Simulation summary

According to PBE0-D3(BJ)/SMD//B3LYP-D4, the aqueous cleavage of the Si-O bond of Si(CH3)(OH)2-OSiH3 (a cluster model of a low-k organosilicate) by water (helped by F⁻) (microsolvated by 3 extra waters, 1 mol/L etchant, associative route) (remark: this method missed its lab check; the change with temperature is unreliable) has a log10 of the reaction rate per bond in 1/s from the Eyring equation at 80 °C with 1 M etchant of -1.9. According to ωB97M-V/C-PCM//B3LYP-D4, H₃PO₄-assisted hydrolysis of the Ge-H bond in Ge(SiH₃)₃-H, a SiGe cluster model, in water (1 M etchant, +3 explicit H2O, direct reaction, no adduct formed) (remark: this method missed its lab check; the change with temperature is unreliable; ωB97M-V's barriers for Ge and SiGe are far above those from measured etch rates) has a log10 of the reaction rate per bond in 1/s from the Eyring equation at 80 °C with 1 M etchant of -11.3 and a log10 of the reaction rate per bond in 1/s from the Eyring equation at 160 °C with 1 M etchant of -8.5.